With TASK, we obtain for C on O's site with added H near the interface of amorphous SiO2 on amorphous InGaZnO4 (model 2) (6.6 Å into the amorphous InGaZnO4 from interface 1) (remark: one site in one model; a metastable level in HSE06; the glass itself may hold the carrier; the passivant doesn't stay bonded at the defect; the defect moves or rebonds away from this site; a nearby site is lower; a lower state of another sort isn't counted; includes a wider rearrangement of the stack; an unsure charge correction; its depth differs with its charge; the same calculation in HSE06 missed its lab check) a Fermi level above the amorphous InGaZnO4 VBM at which charge states +5 and +4 have equal formation energy of 0.67 eV.